DFT results

Ga-doped monoclinic ZrO2 (P21/c) with Ga on 6.25% of cation sites and charge-compensating vacancies on 1.56% of O sites (clamped to the polar phase's (001) plane at -1% biaxial strain, in its own lowest orientation, one quasi-random Zr30Ga2O63 cell) was studied in r2SCAN+rVV10 (remark: not checked against measurements), where its ⟨ε^S⟩, static relative permittivity equals 19.5, its static permittivity normal to the film at fixed strain, with its long axis along the film's normal and its twofold axis in the film's plane equals 16.8, its direction-averaged optical permittivity equals 4.85, its smallest principal component of the clamped static dielectric tensor equals 16.3, its intermediate principal value of the clamped static dielectric tensor equals 20.7 and its maximum principal static dielectric constant, strain-clamped equals 21.4.